DFT results

According to r2SCAN+rVV10, the orthorhombic calcium orthostannate(100) surface [Pbam] (slab thickness = 5.7 Å) has an electron affinity of 3.60 eV.

According to PET-OMat-S (machine-learned potential), tetragonal Cs3Ag2Cl3IBr [I-4m2] has a maximum phonon frequency at Γ (simulation cell) of 214.9 cm-1.

According to mBEEF, Fr2AgBiCl6 [Fm-3m] has a calculated largest spacing between adjacent energy levels near the Fermi level of 2.227 eV and a calculated HOMO-LUMO gap of 2.227 eV.

According to r2SCAN, a neutral In monovacancy (VIn) (site 2 of 3) in monoclinic ordered In0.375Ga0.625N [Pm] (supercell of 32 atoms) has a net magnetic moment of the simulation cell (spin only) of 3 μB and a highest spin moment of any atom of 0.662 μB.